{"formula": "Cu self-diffusion along the coincidence interface of Cu(111) with Al-terminated wurtzite AlN(0001)", "case": "matched at 13:9 surface cells, rotated by 13.9°, AlN strained by -2.2% and -2.2%", "xc": "RPBE", "remark": "the same calculation in r2SCAN missed its lab check; an idealized interface", "v_Cu migration energy, [-101] direction [eV]": 0.66, "v_Cu migration energy, [1-21] direction [eV]": 0.66, "Em of the Cu self-interstitial along [-101] [eV]": 0.39, "Em of the Cu self-interstitial along [1-21] [eV]": 0.39}
{"formula": "Cu self-diffusion along the coincidence interface of Cu(111) with N-terminated TiN(111)", "case": "matched at 4:3 surface cells, rotated by 30°, TiN strained by -2.4% and -2.4%", "xc": "RPBE", "remark": "the same calculation in r2SCAN missed its lab check; an idealized interface; may depend on the cell's width", "v_Cu migration energy, [-101] direction [eV]": 0.33, "v_Cu migration energy, [1-21] direction [eV]": 0.33, "Em of the Cu self-interstitial along [-101] [eV]": 0.11, "Em of the Cu self-interstitial along [1-21] [eV]": 0.11}